Computed values

Within HSE, Cr (Im3̄m) is found to have an electronic density of states near the Fermi level (within about 0.4 eV) of 0.424 states/eV per atom.
RhCaSi (P4/nmm) was studied in SG4, where its electronic density of states near the Fermi level (within about 0.4 eV) equals 0.501 states/eV per atom.
BaSrAu2Si2 (P-6m2) (3 + 3 superlattice) was studied in GGA-PBEsol, where its electronic density of states near the Fermi level (within about 0.4 eV) equals 0.600 states/eV per atom.
Within mBEEF, antiperovskite Sc3InC (Pm-3m) is found to have an electronic density of states near the Fermi level (within about 0.4 eV) of 0.225 states/eV per atom.
Cu₃Pd₂Ni₂Mn (P4mm) ((1+1) SL) was studied in mBEEF, where its electronic density of states near the Fermi level (within about 0.4 eV) equals 0.727 states/eV per atom, its spin polarisation near the Fermi level equals -29.15 % and its largest on-site spin moment equals 3.882 μ_B.
GaZnLiRh (P1̄) ((2+2) SL) was studied in GGA-PBEsol, where its electronic density of states near the Fermi level (within about 0.4 eV) equals 0.276 states/eV per atom.
GaIr₃Er₂ (R3̄m) was studied in GGA-PBEsol, where its electronic density of states near the Fermi level (within about 0.4 eV) equals 2.018 states/eV per atom, its spin polarisation near the Fermi level equals -68.02 % and its largest on-site spin moment equals 2.585 μ_B.
Within DFT-LDA, Ni₃Sb (Pm3̄m) is found to have an electronic density of states near the Fermi level (within about 0.4 eV) of 0.783 states/eV per atom.
Within GGA-PBEsol, Co2HfSiGe (P4/mmm) (2 + 2 superlattice) is found to have an electronic density of states near the Fermi level (within about 0.4 eV) of 0.624 states/eV per atom.
Within GGA-PBEsol, Co8FeAg (P2/m) (1 + 1 superlattice) is found to have an electronic density of states near the Fermi level (within about 0.4 eV) of 1.042 states/eV per atom, a spin polarisation near the Fermi level of -65.03 % and a largest on-site spin moment of 2.640 μ_B.
Pt₃Pd₃Ta₂Mg₄ (Pmma) ((2+2) SL) was studied in DFT-LDA, where its electronic density of states near the Fermi level (within about 0.4 eV) equals 0.448 states/eV per atom.
AlPd₃ (Pm3̄m) was studied in DFT-LDA, where its electronic density of states near the Fermi level (within about 0.4 eV) equals 0.733 states/eV per atom.
Ir3SiGe (P2/m) (1 + 1 superlattice) was studied in HSE, where its electronic density of states near the Fermi level (within about 0.4 eV) equals 0.174 states/eV per atom.
V₄Ta₂TiZrGe₄ (Pmm2) ((2+2) SL) was studied in DFT-LDA, where its electronic density of states near the Fermi level (within about 0.4 eV) equals 0.536 states/eV per atom.
CuIrTi₄ (P4/mmm) was studied in DFT-LDA, where its electronic density of states near the Fermi level (within about 0.4 eV) equals 0.734 states/eV per atom.
Within r2SCAN+D3(BJ), 1T-TaS₂ (P3̄m1) is found to have an electronic density of states near the Fermi level (within about 0.4 eV) of 0.459 states/eV per atom.
Zn₂SeS (P4/mmm) ((3+3) SL) was studied in HSE, where its electronic density of states near the Fermi level (within about 0.4 eV) equals 0.104 states/eV per atom.
MoSnTa₂S₆Se₂ (Pm) ((1+1) SL) was studied in r2SCAN+rVV10, where its electronic density of states near the Fermi level (within about 0.4 eV) equals 0.370 states/eV per atom.
Zn₂FeMnZr₄ (P4/mmm) ((1+1) SL) was studied in AM05, where its electronic density of states near the Fermi level (within about 0.4 eV) equals 0.776 states/eV per atom.
Within GGA-PBEsol, RuMoSi (Pnma) is found to have an electronic density of states near the Fermi level (within about 0.4 eV) of 0.831 states/eV per atom.
Within DFT-LDA, NbScC₂ (P6₃/mmc) is found to have an electronic density of states near the Fermi level (within about 0.4 eV) of 0.273 states/eV per atom.
Within GGA-PBEsol, omega-Ta (P6/mmm) is found to have an electronic density of states near the Fermi level (within about 0.4 eV) of 1.012 states/eV per atom.
Within MS2, La2Rh2Pd2BiSbAs2 (P4mm) (1 + 1 superlattice) is found to have an electronic density of states near the Fermi level (within about 0.4 eV) of 0.419 states/eV per atom.
Within r2SCAN+rVV10, AlAuNiHf (P3̄m1) is found to have an electronic density of states near the Fermi level (within about 0.4 eV) of 0.418 states/eV per atom.